amorphous In-Zn oxide (In:Zn = 1:2), O atom (bonded to 2 In and 2 Zn at 1.96 to 2.15 Å), defect-free, quenched sample 4 by HSE06 on r²SCAN geometries (remark: such values missed their lab check; a learned potential made the glass) → C_Q (e²qQ/h) of ¹⁷O -2.18 MHz
amorphous In-Ga-Zn oxide (In:Ga:Zn = 1:4:1), O atom (bonded to 1 In and 2 Ga; 3.44 Å from the defect) at interstitial H (charge -1; as a hydroxyl; nearest metals Ga at 2.5 Å, Ga at 2.7 Å, In at 2.7 Å, In at 2.7 Å and Zn at 2.8 Å) by DFT-r2SCAN (remark: such values missed their lab check; a learned potential made the glass; metals trap two of the electrons, and in HSE06 such forms are almost never as stable as charge +1; includes a lasting rearrangement of the glass) → C_Q (e²qQ/h) of ¹⁷O 4.31 MHz, asymmetry parameter of the nuclear quadrupole interaction 0.33
bixbyite In2O3 [Ia-3], Mo on In's site next to interstitial F, in its lowest form at each charge by DFT-HSE06 (remark: not checked against measurements) → V_rel (q = 0) 1.4 Å3
adsorbed SiH₄ on Si-terminated NiSi₂(111) carrying 13.0 pre-adsorbed Ni per nm², A = 1.15 nm² by RPBE//rev-vdW-DF2 (remark: the same calculation in rev-vdW-DF2 missed its lab check on clean surfaces; it binds differently on the clean surface) → adsorption energy difference from the bare surface (positive if weaker) -1.06 eV
InP(001)-(2×2), H-covered, reaction Zn(CH3)2(g) + H* → ZnCH3* + CH4(g) (exchange with a surface group; the molecule's C atom bonds to the surface group's H atom, and the rest of the molecule stays on the surface) at a surface P atom, each dimer carrying one hydrogen atom, supercell area 1.39 nm² by rev-vdW-DF2//r²SCAN+rVV10 (remark: not checked against measurements) → desorption energy E_des (gaseous product) 0.14 eV
amorphous oxide with a metal composition of In:Ga:Zn = 3:2:1, O atom (bonded to 1 In and 2 Ga; 1.97 Å from the defect) at interstitial H (charge -1; as a hydroxyl; nearest metals Ga at 2.6 Å, Ga at 2.6 Å, In at 2.6 Å, Ga at 2.6 Å and In at 2.7 Å) by HSE06 on r²SCAN geometries (remark: such values missed their lab check; a learned potential made the glass; it may ionize in a larger cell; metals trap two of the electrons, and in HSE06 such forms are almost never as stable as charge +1; the sign means little, as η is near 1) → C_Q (e²qQ/h) of ¹⁷O -5.16 MHz
SiH₃Cl(ads) → SiH₂Cl(ads) + H(ads) on CoSi₂(111) (Si termination, Co precoverage 5.4 nm⁻²), A = 1.12 nm² by RPBE//rev-vdW-DF2 (remark: DFT didn't follow the whole path) → reverse activation energy relative to the separately adsorbed products 0.37 eV, TS energy vs. gas-phase reactant -1.42 eV
gaseous BBr3(OMe2), name: tribromo(dimethyl ether)boron by G0W0@ωB97X-D3(BJ)//ωB97X-D3(BJ) → IE of occupied level 1, numbered from the top with degenerate levels merged 9.6 eV, IE of occupied level 2, numbered from the top with degenerate levels merged 10.0 eV, IE of occupied level 3, numbered from the top with degenerate levels merged 10.6 eV, IE of occupied level 4, numbered from the top with degenerate levels merged 11.0 eV, IE of occupied level 5, numbered from the top with degenerate levels merged 12.3 eV, IE of occupied level 6, numbered from the top with degenerate levels merged 12.8 eV
Si dangling bond (backed by three O) with added SH near the interface of nitrided SiO2 on Si(001), 5.9 angstroms inside the SiO₂ (amorphous) from interface 1 by DFT-HSE06 (remark: one site in one model) → net spin magnetic moment in charge state 0 0.00 Bohr magnetons
MoC [P6̄m2], vacancy-mediated K diffusion, occupying the Mo lattice site, associated with a missing Mo atom by PBEsol on r²SCAN geometries (remark: not checked against measurements; activation energies built on it missed their lab check) → barrier to long-range 3D migration 4.83 eV, E_saddle,max (solute hops) − E_min (solute–vacancy pair) 4.83 eV
Co [P6₃/mmc], [12̄10] step (for a miscut toward (101̄0)) on the (101̄1) surface, (404̄3) vicinal slab, no reconstruction, step height 1 layer, terrace width 17.0 Å, short first interlayer spacing on the terrace, second-lowest-energy step-edge termination (PBEsol), minimum coordination number 6 at Co by LDA on rescaled PBEsol geometries (remark: such dipoles came out smaller than the few measured ones) → step-edge dipole p_step per unit cell along the step (positive if the work function drops) 0.218 D
amorphous In-Ga oxide (In:Ga = 1:5), O atom (bonded to 3 In and 1 Ga at 1.88 to 2.44 Å), defect-free, quenched sample 7 by HSE06 on r²SCAN geometries (remark: such values missed their lab check; a learned potential made the glass) → C_Q (e²qQ/h) of ¹⁷O 3.24 MHz